Computed values

With transition-state theory on r²SCAN+rVV10, we obtain for the reaction O-H* + Ru(EtCp)2 → O-Ru(EtCp)* + EtCpH (Ru(EtCp)2 = bis(ethylcyclopentadienyl)ruthenium) at a full inhibitor layer of butanoic acid (bound by nPrCOOH + OH* → C4H7O2* + H2O; 3.4 per nm²), less one molecule per cell, on a-SiO2 with a surface OH coverage of 4.1 per nm² (1.45 nm² cell, gas at 10 Pa) (remark: not checked against measurements; an unconfirmed saddle; one patch of a glass that a learned potential made; the slab has a lower form; with estimated vibrations) an Arrhenius activation energy for reaction from the adsorbed state (250 °C) of 1.99 eV, a log10(A / s⁻¹) for the reaction from the adsorbed state at 250 °C of 11.1, a log10 of the rate constant from the adsorbed state in s⁻¹ at 250 °C of -8.1, a log10(k_rev/s⁻¹) at 250 °C of 5.9 and a log10 of the reactive uptake coefficient at 250 °C of -19.7.